Computed values

baddeleyite-type hafnium dioxide, In_Hf-In_Hf complex, charge -1, spin 1/2, about C1 symmetry, nucleus: Hf with 7 O at 2.01 to 2.26 Å, 3.65 Å from the atom with the most spin | DD-PBE0 on HSE06 geometries (remark: this charge is never the stable one; the isotropic part lacks core polarization) | isotropic hyperfine coupling constant of ¹⁷⁷Hf -1.76 MHz | axial part (A∥ − A_iso)/2 of the ¹⁷⁷Hf hyperfine tensor 0.03 MHz